Computed values

1. Ni5Si in #59: HSE06 hybrid DFT mean density of states in a window of roughly ±0.4 eV centred on E_F 0.288 states/eV per atom, DOS spin polarization near E_F -23.60 %, maximum atom-resolved spin moment 0.791 μ_B
2. Ta13W3 in Amm2, neutral Ta vacancy (site 2 of 7), 32-atom cell, Ta-rich: r2SCAN meta-GGA defect formation energy 3.26 eV
3. Ag2CuSbSe4 in #121, (100) surface, 14.3 Å thin film: r2SCAN meta-GGA work function φ 5.10 eV
4. Ba2CuF6 in Cmce, neutral F vacancy (5-fold site), 36-atom cell, from the pure elements: DFT (PBEsol) defect formation energy 3.24 eV
5. TlTaF6 in #148, Zn dopant on a Tl site (Zn_Tl), sublattice concentration 1/4: HSE06 hybrid DFT theoretical largest spacing between adjacent energy levels near the Fermi level 3.117 eV, theoretical E_LUMO − E_HOMO 1.742 eV, cell spin magnetic moment 1 μ_B, maximum atom-resolved spin moment 0.428 μ_B
6. W2B in #140, P dopant on a B site (P_B), sublattice concentration 1/8: vdW-DF3-opt2 (remark: doubtful: it includes the strain energy of another functional's geometry) ΔE_sub 0.85 eV
7. MnFeAl2 in #119, Zn dopant on an Al site (Zn_Al) (site 2 of 2), sublattice concentration 1/18: r2SCAN meta-GGA a-axis length 3.666 Å, lattice parameter c 7.944 Å, average distance from the dopant site to its 12 nearest neighbors 2.664 Å, per-atom volume change ΔV/V_0 0.149 %
8. Sc2VPt9 in P4/mmm: DFT (PBEsol) (remark: doubtful) maximum atom-resolved spin moment 0.679 μ_B
9. In4SbSe3 in I4/mmm, (100) surface, 11.8 Å film: r2SCAN+D3(BJ) surface energy σ 0.44 J/m²
10. TiCoAl in #189: PET-OMat-S (machine-learned potential) arithmetic mean of the Voigt and Reuss shear moduli 58.90 GPa, VRH Young's modulus 155.5 GPa, stiffness matrix element C11 214.3 GPa, stiffness matrix element C12 114.0 GPa, stiffness matrix element C13 118.7 GPa, stiffness matrix element C33 170.3 GPa
11. TiPt3Si6 in #156: MACE-MPA-0 (machine-learned potential) (remark: without LO-TO splitting) highest-frequency Γ mode without LO–TO splitting 338 1/cm
12. cinnabar-type HgSe in #154, Re dopant on a Hg site (Re_Hg), sublattice concentration 1/12: r2SCAN+rVV10 ΔE_sub 2.46 eV
13. Sc6SbAs3S2 in P-1, Ga substituting for Sc (next to 3 As, 2 S and 1 Sb), 1 in 18: HSE06 hybrid DFT mean density of states in a window of roughly ±0.4 eV centred on E_F 0.236 states/eV per atom
14. ordered In0.25Al0.75As0.75Sb0.25 in #156, (11-20) surface, 8.3 Å thin film: N12-SX theoretical minimum direct band gap 2.021 eV
15. Bi4V2O11 in #2, neutral O vacancy defect (Va_O) (site 4 of 6), 34-atom cell, chemical potentials of the pure elements: HSE06 hybrid DFT defect formation energy 5.10 eV
16. AgCdGaTe3 in Cm, (010) surface, 4.4 Å film: DFT (PBEsol) EA 3.42 eV
17. ZrTaSe2Te2 in #164: r2SCAN+D3(BJ) mean density of states in a window of roughly ±0.4 eV centred on E_F 0.374 states/eV per atom
18. URuB4 in Cmmm: DFT (PBEsol) E_f -0.54 eV per atom
19. SrWO4 in #13: r2SCAN meta-GGA theoretical minimum direct band gap 3.891 eV
20. MnCo2CuN in #10: DFT (PBEsol) mean density of states in a window of roughly ±0.4 eV centred on E_F 0.947 states/eV per atom, DOS spin polarization near E_F -20.36 %, maximum atom-resolved spin moment 2.108 μ_B
21. FePtPdNi in R3m: DFT (PBEsol) volume 13.1 Å³ per atom
22. TiIr2Al8 in #71: r2SCAN meta-GGA E_f -0.66 eV per atom
23. Nb2CoSi2 in C2/m: MACE-MPA-0 (machine-learned potential) (remark: without LO-TO splitting) highest-frequency Γ mode without LO–TO splitting 468 1/cm
24. InGa3As2Sb2 in Cmm2, neutral As-on-Sb antisite, 32-atom cell, from the pure elements: r2SCAN+rVV10 defect formation energy -0.46 eV
25. HfPd2In in #123: r2SCAN+SOC mean density of states in a window of roughly ±0.2 eV centred on E_F 0.457 states/eV per atom, mean Fermi speed 4.537 10⁵ m/s
26. Sr2P2O7 in #12, (110) surface, 5.7 Å thin film: r2SCAN meta-GGA EA 1.05 eV
27. CoGaGe in P4/nmm: HSE06 hybrid DFT net magnetic moment μ 0.26 Bohr magnetons per atom
28. SrPb2Ti3O9 in #6, Sn dopant on a Ti site (Sn_Ti) (site 2 of 3), sublattice concentration 1/6: HSE06 hybrid DFT (remark: doubtful: it includes the strain energy of another functional's geometry) ΔE_sub 5.21 eV
29. K2NbRuO6 in #225: HSE06 hybrid DFT (remark: doubtful: the cells may be in different spin or electronic states, so their differences needn't come from the stated change) mean density of states in a window of roughly ±0.4 eV centred on E_F 0.448 states/eV per atom
30. Mg2Ga2S2Se3 in #164, nanosheet, 2 ML: rVV10 directionally averaged hole effective mass (harmonic mean) 0.351 m0
31. SrMoNiP2 in #119, neutral interstitial Ni (Ni_i), 25-atom cell, chemical potentials of the pure elements: DFT (PBEsol) defect formation energy 1.18 eV
32. Hf2TiGe2 in #127: SG4 (remark: doubtful: it includes the strain energy of another functional's geometry) E_f -0.81 eV per atom